Simulation summary

With MACE-MPA-0 (machine-learned potential), we obtain for monoclinic Ti₄Co₅Ir₃ in Pm (remark: doubtful: it relaxed to a cell whose proportions differ from the given one's by over 8%) an E_f of -0.5 eV per atom.
With GAM, we obtain for orthorhombic ZrNbTa₂SiGe in Imm2 an E_f of -0.6 eV per atom.
Calculations on tetragonal Fe₃Co₂Pd in P4/mmm with rMS-RPBEl (remark: doubtful: it includes the strain energy of another functional's geometry) yield an E_f of -0.1 eV per atom.
Calculations on orthorhombic CaPtH₄ in Immm with LDA (remark: doubtful: it includes the strain energy of another functional's geometry) yield an E_f of -0.6 eV per atom.
With r²SCAN, we obtain for Ta5Sb4 in I4/m an E_f of -0.2 eV per atom.
With GGA-PBEsol, we obtain for monoclinic RbAgCl₃ in C2/c an E_f of -1.1 eV per atom.
Calculations on a nanosheet of monoclinic ZrPt₂Se₄Te₂ in Cm (1L) with r²SCAN+D3(BJ) yield an E_f of -0.6 eV per atom.
Calculations on orthorhombic NbSiC₂ in Pmn2₁ with PET-OMat-S (machine-learned potential) yield an E_f of 0.1 eV per atom.
With GGA-PBEsol, we obtain for monoclinic Cs₂GeSeTe in P2₁/m an E_f of -0.8 eV per atom.
Calculations on NiIrCu12 in P-1 with vdW-DF (remark: doubtful: it includes the strain energy of another functional's geometry) yield an E_f of 0.1 eV per atom.
Calculations on tetragonal SrRuGe₃ in I4mm with vdW-DF-cx (remark: doubtful: it includes the strain energy of another functional's geometry) yield an E_f of -0.5 eV per atom.
With MS-B86bl, we obtain for In4SeS in C2/m (remark: doubtful: it includes the strain energy of another functional's geometry) an E_f of -0.2 eV per atom.